DFT results

compound	space group	functional	remark	E_f [eV/atom]
HfZrTiS6	R3	rSCAN	doubtful: it includes the strain energy of another functional's geometry	-1.70
MoReS₃Se	Pmm2	PBE+D3(BJ)	-	-0.63